Crystal & Symmetry & Case & Functional & Drude plasma frequency [eV] \\
\hline
orthorhombic Co$_{2}$CuGe$_{2}$ & Pmma & - & r2SCAN, from the optical spectrum & 4.78 \\
Y4Ni2GaGe4 & C2/m & - & r2SCAN, from the optical spectrum & 2.62 \\
cubic TbTe & Fm-3m & - & r2SCAN, from the optical spectrum & 5.97 \\
tetragonal Fe$_{5}$Al$_{2}$B & I4/mcm & - & r2SCAN, from the optical spectrum & 2.99 \\
Ruddlesden-Popper Sr$_{3}$Mo$_{2}$O$_{7}$ & - & - & r2SCAN, from the optical spectrum & 2.57 \\
Sr2RhGa & R3m & - & r2SCAN, from the optical spectrum & 3.84 \\
monoclinic Pd$_{5}$Se$_{2}$ & C2/c & - & r2SCAN, from the optical spectrum & 2.70 \\
orthorhombic Cu$_{6}$AlGe & Pmm2 & - & r2SCAN, from the optical spectrum & 7.31 \\
Sc6FeSb2 & P-62m & - & r2SCAN, from the optical spectrum & 1.76 \\
orthorhombic MnCo$_{3}$Ga$_{2}$ & Cmmm & - & r2SCAN, from the optical spectrum & 2.91 \\
orthorhombic BaLaCu$_{10}$ & Pmmm & wavelength: 555, thickness: 200 & PBEsol, from the optical spectrum & 4.15 \\
tetragonal TiOF & P4/mmm & - & r2SCAN, from the optical spectrum & 5.20 \\
hexagonal ZrNi$_{2}$Be$_{3}$ & P6/mmm & wavelength: 539, thickness: 10 & r2SCAN+rVV10, from the optical spectrum & 4.85 \\
orthorhombic ZrNb$_{2}$C$_{3}$ & Immm & - & r2SCAN, from the optical spectrum & 6.11 \\
rhombohedral GeSb$_{3}$Se$_{6}$ & R3 & - & r2SCAN, from the optical spectrum & 1.60 \\
cubic CsMn(CN)$_{3}$ & Fm-3m & - & r2SCAN, from the optical spectrum & 1.79 \\